{"compound": "Ba2 Bi3 Pt4 Sn1", "space_group": "P-4m2, #115", "method": "r2SCAN+rVV10", "absorption cross section per unit volume of a small sphere in water from 400 to 700 nm [μm²/μm³]": 22, "absorption cross section per unit volume of a small sphere in water from 700 to 1350 nm [μm²/μm³]": 7.3}
{"compound": "Al4 Au1 Cu3 Y2", "space_group": "P-4m2, #115", "method": "r²SCAN", "absorption cross section per unit volume of a small sphere in water from 400 to 700 nm [μm²/μm³]": 25, "absorption cross section per unit volume of a small sphere in water from 700 to 1350 nm [μm²/μm³]": 4.7}
{"compound": "La1 Sn1 Zr1", "space_group": "I4/mmm, #139", "method": "r²SCAN", "absorption cross section per unit volume of a small sphere in water from 400 to 700 nm [μm²/μm³]": 16, "absorption cross section per unit volume of a small sphere in water from 700 to 1350 nm [μm²/μm³]": 5.5}
{"compound": "AgSn", "space_group": "P21/m", "method": "r²SCAN", "absorption cross section per unit volume of a small sphere in water from 400 to 700 nm [μm²/μm³]": 12, "absorption cross section per unit volume of a small sphere in water from 700 to 1350 nm [μm²/μm³]": 2.9}